Simulation summary

At the r2SCAN+rVV10//rev-vdW-DF2 level, the reaction Ru(dmbd)(CO)3* → Ru(CH3C(CH)C(CH2)CH3)(CO)3* + H* on Ru(0001) precovered with 7.5 H per nm² (1.59 nm² cell, dmbd: 2,3-dimethylbutadiene) (remark: the same calculation in rev-vdW-DF2 missed its lab check on clean surfaces' barriers; a ligand is bound by another atom than usual; DFT didn't follow the whole path) shows a forward barrier Ea,fwd, referenced to the adsorbed reactant of 0.40 eV.

According to DFT (r2SCAN), B on Si's site next to C on O's site in alpha-quartz SiO2 [P3221] (charge +1, atom: B with 2 O at 1.33 to 1.34 Å and 1 C at 1.59 Å, part of the defect) has a ground-state q_Bader(B) of 2.27 e.

At the r2SCAN+rVV10 level, the reaction HfCp(NMe2)3 → C11H22HfN3* + H* (by C-H scission; HfCp(NMe2)3 = (cyclopentadienyl)tris(dimethylamido)hafnium) at a full inhibitor layer of acetylacetone (enol) (bound by Hacac → C5H7O2* + ½ H2; 2.7 per nm²), less one molecule per cell, on bare (110) face of tungsten (1.48 nm² periodic slab model) (remark: not checked against measurements) shows a ΔETS (vs. separated reactants) of -1.02 eV, an activation barrier relative to the adsorbed state of 1.19 eV, a ΔETS, inhibited minus uninhibited surface, each at its best site of 2.19 eV and an adsorbed-product state energy with respect to the isolated reactants of -2.13 eV.

According to scalar-relativistic ωB97M-V, an isolated neutral O–Cl atom pair (lowest-energy electronic solution found, vs. two non-interacting atoms) (remark: not checked against measurements) has a pair interaction energy at an interatomic distance of 0.1 Å of 10139.8 eV, a pair interaction energy at an interatomic distance of 0.125 Å of 7123.6 eV, a pair interaction energy at an interatomic distance of 0.15 Å of 5267.3 eV, a pair interaction energy at an interatomic distance of 0.2 Å of 3142.7 eV, a pair interaction energy at an interatomic distance of 0.25 Å of 1991.2 eV and a pair interaction energy at an interatomic distance of 0.3 Å of 1317.2 eV.

According to B2GP-PLYP-D3(BJ)//ωB97X-D3(BJ), the gas-phase dissociative electron attachment e⁻ + GaMe3(PMe3) → GaMe2(PMe3)⁻ + CH3 (remark: not checked against measurements) has a thermochemical threshold at 0 K of 2.83 eV.

At the PBEsol on r2SCAN geometries level, the coherent twin boundary on (111) in cubic Ni3Ga [Pm-3m, cubic] (remark: not checked against measurements) shows a fault energy per unit area of 17.9 mJ/m².

According to rev-vdW-DF2, gaseous Mn2(CO)10 (from the crystal with space group C2/c, 2 formula units per primitive cell) has a dipole moment of 0.00 D, a lowest ω_harm of 45 1/cm, an average manganese–carbon bond length of 1.831 Å and a mean Mn-Mn bond length of 2.912 Å.

At the r2SCAN+rVV10 level, one Rh atom on a freestanding ML h-BN membrane with a single N-site vacancy (V_N) (relaxed adsorption configuration, approached from below) (remark: this method missed its lab check) shows a vertical displacement from the sheet midplane, upward positive of -1.45 Å.